Ag4 In1 Sr2 Zn3 (C222), Cu replacing Zn (8-fold site), substituted fraction x = 1/9; DFT (r2SCAN); substitution energy E_sub: 0.46 eV
stannite Cu2HgSnSe4 (I-42m), B substituting for Sn, 1 in 4; BEEF-vdW; substitution energy E_sub: 1.48 eV
Al5 Co2 (P6₃/mmc), Sn replacing Al (next to 6 Al and 6 Co), substituted fraction x = 1/20; DFT (r2SCAN); substitution energy E_sub: 2.18 eV
Mg4STe3 (Pmn21), Br substituting for S, 1 in 4; DFT (PBEsol); substitution energy E_sub: 1.94 eV
Fr1 Na2 S4 Sb1 (I-42m), P replacing Sb, substituted fraction x = 1/4; hybrid DFT (HSE06) (remark: doubtful: it includes the strain energy of another functional's geometry); substitution energy E_sub: -0.69 eV
Na10 Sn12 Sr1 (I-43m), Mg replacing Na (4-fold site), substituted fraction x = 1/20; DFT (PBEsol) (remark: doubtful); substitution energy E_sub: 0.56 eV
As2 In3 Sb1 (P6₃mc), Sn replacing As (site 1 of 2), substituted fraction x = 1/12; DFT (PBEsol); substitution energy E_sub: 0.91 eV
ullmannite-type IrSbSe, Fe replacing Ir, substituted fraction x = 1/8; hybrid DFT (HSE06); substitution energy E_sub: 1.86 eV
La3 N3 Pd2 Si2 (I4/mmm), Ga replacing Si, substituted fraction x = 1/10; DFT (r2SCAN); substitution energy E_sub: 0.79 eV
Al5 Ni3 Pt1 Ru1 (P4mm), Fe replacing Al (site 2 of 5), substituted fraction x = 1/20; r²SCAN+rVV10 (remark: doubtful: it includes the strain energy of another functional's geometry); substitution energy E_sub: 1.35 eV
Ba2 In3 Sn1 Zn4 (P-4m2), Al replacing Zn (site 2 of 3), substituted fraction x = 1/16; r²SCAN+SOC; substitution energy E_sub: -0.04 eV
Cr1 Ir1 (P-6m2), Rh replacing Ir, substituted fraction x = 1/18; DFT (PBEsol); substitution energy E_sub: 0.22 eV
Al1 Ti4 (C2/c), Sn replacing Al, substituted fraction x = 1/6; hybrid DFT (HSE06) (remark: doubtful: it includes the strain energy of another functional's geometry); substitution energy E_sub: -0.26 eV
Ba1 Pd6 Sb4 (P-6m2), Bi replacing Sb (9-fold site), substituted fraction x = 1/12; r²SCAN+rVV10; substitution energy E_sub: 0.63 eV
Zn2SiO4-V (Imma), As substituting for Zn (site 2 of 3), 1 in 8; DFT (PBEsol); substitution energy E_sub: 3.63 eV
Hf4PdGa (P4/mcc), Pt substituting for Pd, 1 in 4; r²SCAN+SOC (remark: doubtful: it includes the strain energy of another functional's geometry); substitution energy E_sub: -1.06 eV
stishovite (SiO2) (P42/mnm), As substituting for Si, 1 in 8; r²SCAN+D3(BJ)-ATM; substitution energy E_sub: 7.50 eV
C2 Nb4 P1 Si1 (P-6m2), As replacing Si, substituted fraction x = 1/4; DFT (r2SCAN); substitution energy E_sub: -0.59 eV
SrCaPd4Sn2 (P-6m2), Sb substituting for Sn, 1 in 8; DFT (r2SCAN); substitution energy E_sub: -0.28 eV
WCl4 (C2/m), Br substituting for Cl (site 1 of 3), 1 in 24; r²SCAN+rVV10; substitution energy E_sub: 0.41 eV
Pt2 Ta1 (I4/mmm), Al replacing Pt, substituted fraction x = 1/18; PET-OMat-S (machine-learned potential); substitution energy E_sub: 0.31 eV
stannite Cu2ZnSiTe4 (I-42m), Bi substituting for Te, 1 in 16; PET-MAD-S 1.6 (machine-learned potential); substitution energy E_sub: 1.27 eV
Ag2 As1 S4 Zn1 (I-4), Se replacing As, substituted fraction x = 1/4; r²SCAN-L (remark: doubtful: it includes the strain energy of another functional's geometry); substitution energy E_sub: 1.12 eV
L12 TiPd3 (Pm-3m), Ni substituting for Ti, 1 in 8; DFT (PBEsol); substitution energy E_sub: 2.42 eV